Computed values

Task: estimate the r2SCAN+rVV10 result for Bi2S6SnSr (R3, No. 146) (calculated at 300 K).
Answer: lattice thermal conductivity (a) 1.3 W/(m K), lattice thermal conductivity (b) 1.3 W/(m K) and lattice thermal conductivity (c) 1.5 W/(m K)

Q: What does r2SCAN+rVV10 give for AgZnGaTe3 (Cm) (at 300 K)?
A: The lattice thermal conductivity is 2.9 W/(m K), the isotopically pure lattice thermal conductivity is 2.9 W/(m K), the lattice thermal conductivity in 100 nm grains is 1.6 W/(m K), the lattice thermal diffusivity is 2.1 mm²/s, the isochoric heat capacity is 1.36 MJ/(m³ K) and the heat capacity weighted anharmonic linewidth percent of frequency is 2.2.

Q: What does r2SCAN+U give for FeGaO4Zn (Imma, No. 74) (calculated at 600 K)?
A: The lattice thermal conductivity (a) is 9.1 W/(m K), the lattice thermal conductivity (b) is 9.0 W/(m K) and the lattice thermal conductivity (c) is 9.3 W/(m K).

Task: estimate the r2SCAN+rVV10 result for CoNb2S6 (P-1, No. 2) (calculated at 300 K).
Answer: lattice thermal conductivity (a) 3.0 W/(m K), lattice thermal conductivity (b) 18 W/(m K) and lattice thermal conductivity (c) 7.8 W/(m K)

Task: estimate the r²SCAN result for LaS3Yb (Pnma, No. 62) (calculated at 600 K).
Answer: lattice thermal conductivity (a) 1.0 W/(m K), lattice thermal conductivity (b) 0.77 W/(m K) and lattice thermal conductivity (c) 0.74 W/(m K)

Task: estimate the r2SCAN+U result for AgNiO8S2 (P-1, No. 2) (calculated at 300 K).
Answer: lattice thermal conductivity (a) 1.3 W/(m K), lattice thermal conductivity (b) 1.3 W/(m K) and lattice thermal conductivity (c) 0.89 W/(m K)

Q: What does r²SCAN give for Au2F8Sr (I422, No. 97) (calculated at 300 K)?
A: The lattice thermal conductivity (a) is 1.3 W/(m K), the lattice thermal conductivity (b) is 1.3 W/(m K) and the lattice thermal conductivity (c) is 1.9 W/(m K).

Task: estimate the r²SCAN result for PrPO4 (P21/c) (at 600 K).
Answer: lattice thermal conductivity (a) 2.5 W/(m K), lattice thermal conductivity (b) 2.0 W/(m K) and lattice thermal conductivity (c) 2.3 W/(m K)

Task: estimate the r²SCAN result for CuLaSSe (P21/c, No. 14) (calculated at 300 K).
Answer: lattice thermal conductivity 1.4 W/(m K), isotopically pure lattice thermal conductivity 1.4 W/(m K), lattice thermal conductivity in 100 nm grains 1.1 W/(m K), lattice thermal diffusivity 0.79 mm²/s, isochoric heat capacity 1.81 MJ/(m³ K) and heat capacity weighted anharmonic linewidth percent of frequency 5.1

Q: What does r2SCAN+rVV10 give for Ba3LaInSe6 (R-3c) (at 600 K)?
A: The lattice thermal conductivity (a) is 0.64 W/(m K), the lattice thermal conductivity (b) is 0.64 W/(m K) and the lattice thermal conductivity (c) is 0.94 W/(m K).

Task: estimate the r²SCAN result for B1 CNb (calculated at 600 K) (remark: metallic, and in good metals electrons carry most of the heat; by r2SCAN, their part is 31 W/(m K) at 300 K; the lattice part leaves out scattering by electrons, so may be too high).
Answer: lattice thermal conductivity 63 W/(m K), isotopically pure lattice thermal conductivity 63 W/(m K), lattice thermal conductivity in 100 nm grains 35 W/(m K), lattice thermal diffusivity 18 mm²/s, isochoric heat capacity 3.39 MJ/(m³ K) and heat capacity weighted anharmonic linewidth percent of frequency 0.53

Task: estimate the r²SCAN result for cotunnite-type CaH2 (Pnma, No. 62) (calculated at 300 K).
Answer: lattice thermal conductivity 14 W/(m K), isotopically pure lattice thermal conductivity 15 W/(m K), lattice thermal conductivity in 100 nm grains 9.9 W/(m K), lattice thermal diffusivity 7.6 mm²/s, isochoric heat capacity 1.78 MJ/(m³ K) and heat capacity weighted anharmonic linewidth percent of frequency 1.8

Q: What does r²SCAN give for rock-salt HfN (Fm-3m, No. 225) (calculated at 600 K) (remark: metallic, and in good metals electrons carry most of the heat; by r2SCAN, their part is 47 W/(m K) at 300 K; the lattice part leaves out scattering by electrons, so may be too high)?
A: The lattice thermal conductivity is 41 W/(m K), the isotopically pure lattice thermal conductivity is 43 W/(m K), the lattice thermal conductivity in 100 nm grains is 18 W/(m K), the lattice thermal diffusivity is 12 mm²/s, the isochoric heat capacity is 3.36 MJ/(m³ K) and the heat capacity weighted anharmonic linewidth percent of frequency is 0.63.

Q: What does r²SCAN give for BaO5Y2Zn (Pnma, No. 62) (calculated at 600 K)?
A: The lattice thermal conductivity is 2.0 W/(m K), the isotopically pure lattice thermal conductivity is 2.0 W/(m K), the lattice thermal conductivity in 100 nm grains is 1.8 W/(m K), the lattice thermal diffusivity is 0.71 mm²/s, the isochoric heat capacity is 2.86 MJ/(m³ K) and the heat capacity weighted anharmonic linewidth percent of frequency is 6.8.

Q: What does r2SCAN+rVV10 give for BN (P-6m2) (at 600 K)?
A: The lattice thermal conductivity (a) is 190 W/(m K), the lattice thermal conductivity (b) is 190 W/(m K) and the lattice thermal conductivity (c) is 3.4 W/(m K).

Task: estimate the r2SCAN+rVV10 result for InSSb (C2/m, No. 12) (calculated at 600 K).
Answer: lattice thermal conductivity (a) 0.81 W/(m K), lattice thermal conductivity (b) 4.3 W/(m K) and lattice thermal conductivity (c) 1.3 W/(m K)

Task: estimate the r2SCAN+rVV10 result for Ag5Ba2Se6Y (C2/m, No. 12) (calculated at 300 K).
Answer: lattice thermal conductivity (a) 0.55 W/(m K), lattice thermal conductivity (b) 0.65 W/(m K) and lattice thermal conductivity (c) 0.53 W/(m K)

Task: estimate the r²SCAN result for BCuSe2 (Pna21, No. 33) (calculated at 600 K).
Answer: lattice thermal conductivity 3.3 W/(m K), isotopically pure lattice thermal conductivity 3.3 W/(m K), lattice thermal conductivity in 100 nm grains 1.9 W/(m K), lattice thermal diffusivity 1.4 mm²/s, isochoric heat capacity 2.34 MJ/(m³ K) and heat capacity weighted anharmonic linewidth percent of frequency 3.1

Q: What does r2SCAN+U give for O4TaV (P21/c, No. 14) (calculated at 300 K)?
A: The lattice thermal conductivity (a) is 9.4 W/(m K), the lattice thermal conductivity (b) is 11 W/(m K) and the lattice thermal conductivity (c) is 15 W/(m K).

Task: estimate the r²SCAN result for ZnAl2Se4 (I-4) (at 300 K).
Answer: lattice thermal conductivity 9.4 W/(m K), isotopically pure lattice thermal conductivity 9.7 W/(m K), lattice thermal conductivity in 100 nm grains 4.4 W/(m K), lattice thermal diffusivity 6.0 mm²/s, isochoric heat capacity 1.56 MJ/(m³ K) and heat capacity weighted anharmonic linewidth percent of frequency 0.73

Task: estimate the r²SCAN result for MnN2Si (Pna21, No. 33) (calculated at 300 K).
Answer: lattice thermal conductivity (a) 44 W/(m K), lattice thermal conductivity (b) 41 W/(m K) and lattice thermal conductivity (c) 45 W/(m K)

Task: estimate the r2SCAN+U result for Ba2CaCr2O6 (I4/mmm, No. 139) (calculated at 600 K).
Answer: lattice thermal conductivity 3.1 W/(m K), isotopically pure lattice thermal conductivity 3.1 W/(m K), lattice thermal conductivity in 100 nm grains 2.6 W/(m K), lattice thermal diffusivity 1.1 mm²/s, isochoric heat capacity 2.78 MJ/(m³ K) and heat capacity weighted anharmonic linewidth percent of frequency 4.2

Task: estimate the r²SCAN result for RhSnSbO6 (P42nm) (at 600 K).
Answer: lattice thermal conductivity 15 W/(m K), isotopically pure lattice thermal conductivity 15 W/(m K), lattice thermal conductivity in 100 nm grains 9.8 W/(m K), lattice thermal diffusivity 4.5 mm²/s, isochoric heat capacity 3.29 MJ/(m³ K) and heat capacity weighted anharmonic linewidth percent of frequency 1.4

Task: estimate the r²SCAN result for AlCoCuSe4 (P4122, No. 91) (calculated at 300 K) (remark: metallic, and in good metals electrons carry most of the heat; the lattice part leaves out scattering by electrons, so may be too high).
Answer: lattice thermal conductivity (a) 7.5 W/(m K), lattice thermal conductivity (b) 7.5 W/(m K) and lattice thermal conductivity (c) 8.0 W/(m K)